First-principles data

Crystal & System & Method & Remark & E_HOMO − E_HOMO(polar Pca2_1 film), anion-aligned [eV] & E_CBM − E_CBM(polar Pca21 film), aligned at the anions [eV] \\
\hline
Ca-doped monoclinic ZrO2 (P21/c) with Ca on 3.12% of cation sites and charge-compensating vacancies on 1.56% of O sites & -2% biaxial strain relative to the polar phase's (001) plane, lowest-energy orientation for this phase, one Zr31CaO63 SQS cell & HSE06 on r2SCAN+rVV10 geometries & not checked against measurements & -0.12 & 0.08 \\
HfO2 in the orthorhombic Pbcn structure & εxx = εyy = -2% referred to the polar phase's (001) plane, this phase's own lowest-energy orientation & HSE06 on r2SCAN+rVV10 geometries & not checked against measurements & -0.47 & 0.04 \\
Hf0.5Zr0.5O2:Gd (Pca2₁, 6.25% cation-site substitution, 1.56% of O sites vacant for charge balance) & 0% biaxial strain relative to the polar phase's (111) plane, lowest-energy orientation for this phase, one Hf15Zr15Gd2O63 SQS cell & HSE06 on r2SCAN+rVV10 geometries & not checked against measurements; 4f levels left out & 0.00 & 0.00 \\
antipolar Pbca-ZrO2 with 3.12% of the host cations replaced by strontium and 1.56% of the oxygen sites left vacant to compensate & 0% biaxial strain relative to the polar phase's (001) plane, lowest-energy orientation for this phase, one Zr31SrO63 SQS cell & HSE06 on r2SCAN+rVV10 geometries & not checked against measurements & -0.10 & 0.19 \\
antipolar Pbca-ZrO2 with 6.25% of the host cations replaced by gadolinium and 1.56% of the oxygen sites left vacant to compensate & +2% biaxial strain relative to the polar phase's (001) plane, lowest-energy orientation for this phase, one Zr30Gd2O63 SQS cell & HSE06 on r2SCAN+rVV10 geometries & not checked against measurements; 4f levels left out & -0.09 & -0.09 \\
antipolar Pbca-Hf0.5Zr0.5O2 with 6.25% of the host cations replaced by yttrium and 1.56% of the oxygen sites left vacant to compensate & -1% biaxial strain relative to the polar phase's (001) plane, lowest-energy orientation for this phase, one Hf15Zr15Y2O63 SQS cell & HSE06 on r2SCAN+rVV10 geometries & not checked against measurements & -0.10 & 0.02 \\
antipolar orthorhombic Pbca Hf0.5Zr0.5O2 with a cerium cation fraction of 6.25% & +1% biaxial strain relative to the polar phase's (001) plane, lowest-energy orientation for this phase, one Hf15Zr15Ce2O64 SQS cell & HSE06 on r2SCAN+rVV10 geometries & not checked against measurements & -0.12 & 0.06 \\
Sr-doped monoclinic HfO2 (P21/c) with Sr on 3.12% of cation sites and charge-compensating vacancies on 1.56% of O sites & -2% biaxial strain relative to the polar phase's (001) plane, lowest-energy orientation for this phase, one Hf31SrO63 SQS cell & HSE06 on r2SCAN+rVV10 geometries & not checked against measurements & -0.04 & 0.07 \\
ZrO2:Ba (Pca2₁, 3.12% cation-site substitution, 1.56% of O sites vacant for charge balance) & +3% biaxial strain relative to the polar phase's (001) plane, lowest-energy orientation for this phase, one Zr31BaO63 SQS cell & HSE06 on r2SCAN+rVV10 geometries & not checked against measurements & -0.11 & 0.13 \\
Hf0.5Zr0.5O2:Ca (Pca2₁, 3.12% cation-site substitution, 1.56% of O sites vacant for charge balance) & +1% biaxial strain relative to the polar phase's (001) plane, lowest-energy orientation for this phase, one Zr16Hf15CaO63 SQS cell & HSE06 on r2SCAN+rVV10 geometries & not checked against measurements & -0.01 & 0.03 \\
antipolar orthorhombic Pbca ZrO2 with a titanium cation fraction of 6.25% & +2% biaxial strain relative to the polar phase's (001) plane, lowest-energy orientation for this phase, one Zr30Ti2O64 SQS cell & HSE06 on r2SCAN+rVV10 geometries & not checked against measurements & -0.09 & -0.25 \\
polar orthorhombic HfO2 with Ti substituting for 6.25% of the cations & +2% biaxial strain relative to the polar phase's (111) plane, lowest-energy orientation for this phase, one Hf30Ti2O64 SQS cell & HSE06 on r2SCAN+rVV10 geometries & not checked against measurements & 0.00 & 0.00 \\
Si-doped monoclinic Hf0.5Zr0.5O2 (P21/c) with 6.25% of cation sites substituted & -2% biaxial strain relative to the polar phase's (001) plane, lowest-energy orientation for this phase, one Hf15Zr15Si2O64 SQS cell & HSE06 on r2SCAN+rVV10 geometries & not checked against measurements; the monoclinic phase is strongly distorted & -0.15 & 0.03 \\
polar orthorhombic ZrO2 with Ge substituting for 6.25% of the cations & 0% biaxial strain relative to the polar phase's (001) plane, lowest-energy orientation for this phase, one Zr30Ge2O64 SQS cell & HSE06 on r2SCAN+rVV10 geometries & not checked against measurements & 0.00 & 0.00 \\
antipolar Pbca-Hf0.5Zr0.5O2 with 6.25% of the host cations replaced by aluminum and 1.56% of the oxygen sites left vacant to compensate & 0% biaxial strain relative to the polar phase's (001) plane, lowest-energy orientation for this phase, one Hf15Zr15Al2O63 SQS cell & HSE06 on r2SCAN+rVV10 geometries & not checked against measurements & 0.00 & 0.14 \\
antipolar Pbca-ZrO2 with 6.25% of the host cations replaced by aluminum and 1.56% of the oxygen sites left vacant to compensate & -3% biaxial strain relative to the polar phase's (001) plane, lowest-energy orientation for this phase, one Zr30Al2O63 SQS cell & HSE06 on r2SCAN+rVV10 geometries & not checked against measurements & -0.12 & -0.13 \\
antipolar Pbca-Hf0.5Zr0.5O2 with 6.25% of the host cations replaced by scandium and 1.56% of the oxygen sites left vacant to compensate & +3% biaxial strain relative to the polar phase's (111) plane, lowest-energy orientation for this phase, one Hf15Zr15Sc2O63 SQS cell & HSE06 on r2SCAN+rVV10 geometries & not checked against measurements & -0.03 & 0.13 \\
Sc-doped monoclinic ZrO2 (P21/c) with Sc on 6.25% of cation sites and charge-compensating vacancies on 1.56% of O sites & +3% biaxial strain relative to the polar phase's (001) plane, lowest-energy orientation for this phase, one Zr30Sc2O63 SQS cell & HSE06 on r2SCAN+rVV10 geometries & not checked against measurements & 0.04 & 0.06 \\
polar orthorhombic Hf0.5Zr0.5O2 with Ge substituting for 6.25% of the cations & -3% biaxial strain relative to the polar phase's (001) plane, lowest-energy orientation for this phase, one Hf15Zr15Ge2O64 SQS cell & HSE06 on r2SCAN+rVV10 geometries & not checked against measurements & -0.09 & 0.09 \\
Hf0.5Zr0.5O2 in the tetragonal P42/nmc structure with Mg replacing 3.12% of the cations, charge-balanced by vacancies on 1.56% of the O sites & -2% biaxial strain relative to the polar phase's (111) plane, lowest-energy orientation for this phase, one Zr16Hf15MgO63 SQS cell & HSE06 on r2SCAN+rVV10 geometries & not checked against measurements; the tetragonal cell is distorted, and is tetragonal only on average & -0.10 & 0.27 \\
monoclinic (P21/c) Hf0.5Zr0.5O2 with La on 6.25% of the cation sites and compensating vacancies on 1.56% of the O sites & clamped to the polar phase's (111) plane at -3% biaxial strain, in its own lowest orientation, one quasi-random Hf15Zr15La2O63 cell & HSE06 on r2SCAN+rVV10 geometries & not checked against measurements & -0.05 & -0.13 \\
magnesium-doped o-HfO2 (Pbcn), dopant content 3.12% of cation sites, compensating oxygen-vacancy content 1.56% of oxygen sites & 0% biaxial strain relative to the polar phase's (001) plane, lowest-energy orientation for this phase, one Hf31MgO63 SQS cell & HSE06 on r2SCAN+rVV10 geometries & not checked against measurements & -0.29 & -0.07 \\
antipolar orthorhombic Pbca Hf0.5Zr0.5O2 with a titanium cation fraction of 6.25% & +3% biaxial strain relative to the polar phase's (001) plane, lowest-energy orientation for this phase, one Hf15Zr15Ti2O64 SQS cell & HSE06 on r2SCAN+rVV10 geometries & not checked against measurements & -0.01 & -0.28 \\
antipolar orthorhombic (Pbca) HfO2 with uncompensated vacancies on 1.56% of the O sites & clamped to the polar phase's (001) plane at +2% biaxial strain, in its own lowest orientation, Hf32O63 cell & HSE06 on r2SCAN+rVV10 geometries & not checked against measurements & -0.07 & -0.07 \\
HfO2:Ca (Pca2₁, 3.12% cation-site substitution, 1.56% of O sites vacant for charge balance) & -1% biaxial strain relative to the polar phase's (111) plane, lowest-energy orientation for this phase, one Hf31CaO63 SQS cell & HSE06 on r2SCAN+rVV10 geometries & not checked against measurements & 0.00 & 0.00 \\
monoclinic (P21/c) ZrO2 & clamped to the polar phase's (111) plane at -1% biaxial strain, in its own lowest orientation & HSE06 on r2SCAN+rVV10 geometries & not checked against measurements; the monoclinic phase is strongly distorted & -0.18 & 0.10 \\
HfO2 in the tetragonal P42/nmc structure with Ba replacing 3.12% of the cations, charge-balanced by vacancies on 1.56% of the O sites & +2% biaxial strain relative to the polar phase's (001) plane, lowest-energy orientation for this phase, one Hf31BaO63 SQS cell & HSE06 on r2SCAN+rVV10 geometries & not checked against measurements; the tetragonal cell is distorted, and is tetragonal only on average & -0.04 & 0.33 \\